GGA-PBEsol run on orthorhombic HfWO4 (Pmmm) finished: volume per atom = 11.8 Å³ per atom